First-principles data

When monoclinic ordered Si0.125Ge0.875 (space group Cm) is calculated with HSE06, the theoretical lowest direct bandgap is 0.541 eV.
We ran vdW-DF on orthorhombic ZnCaSrP2 (space group Cmc2_1) (under biaxial strain of -2% in the (001) plane) and found that its theoretical lowest direct bandgap is 1.255 eV.
When tetragonal In3AgAs2Te2 (space group P-4m2) is calculated with PET-MAD-S 1.6 (machine-learned potential), the volume is 31.1 A^3/atom.
When rocksalt tantalum carbide is calculated with PBEsol, the DOS within ~0.2 eV of EF is 0.304 states/eV per atom and the Fermi-surface average of vF is 9.812 10⁵ m/s.
We ran TASK on monoclinic SnPbLi2S2Se2 (space group P2) (under biaxial strain of -0.75% in the (001) plane) and found that its theoretical electronic band gap is 2.78 eV.
When Mg3RuPd2Ge3 (space group P-62m) is calculated with PET-OMAD-S (machine-learned potential), the lowest zone-centre optic mode frequency (negative when imaginary) is 104.5 1/cm.
When hexagonal GaNi6Mn (space group P-6m2) is calculated with LDA, the net magnetic moment μ is 0.51 μB per atom.
When cubic InTaF3 (space group Pm-3m) is calculated with r2SCAN (remark: doubtful: a missing or small moment may come from starting with too little spin, or none), the DOS within ~0.4 eV of EF is 1.076 states/eV per atom.
When monoclinic Zn2BaCs2Se4 (space group C2/m) is calculated with BEEF-vdW, the B0 is 18 GPa.
We ran SevenNet-l3i5 (machine-learned potential) on Sr2HfBiO6 (space group R3) and found that its volume is 15.1 A^3/atom.
We ran HSE06 on trigonal PbTlSbBr6 (space group P312) and found that its ΔEf is -0.89 eV per atom.
We ran MACE-MPA-0 (machine-learned potential) on orthorhombic strontium zirconium selenide (SrZrSe3) (space group Pnma) (-0.5% [001] uniaxial strain) and found that its volume is 26.5 A^3/atom.
We ran vdW-DF-C09 on tetragonal Mo5Ge3 (space group I4/mcm) (under 4 GPa pressure) and found that its theoretical electronic band gap is 0.00 eV. As measured, Mo5Ge3 (I4/mcm) at ambient pressure has a band gap of 0 eV (metallic, no gap).
We ran PBEsol on orthorhombic CoFeSi (space group Pnma) and found that its distance from Co to its farthest first-shell neighbor is 2.700 Å.
When tetragonal HgPd2Sc3 (space group P4/mmm) is calculated with HSE06, the theoretical electronic band gap is 0.00 eV.
When orthorhombic TiMoZrHfO8 (space group P222) (+0.8% [010] uniaxial strain) is calculated with HSE06, the distance from O to its farthest first-shell neighbor is 2.163 Å and the mean ε_trans is -0.188 %.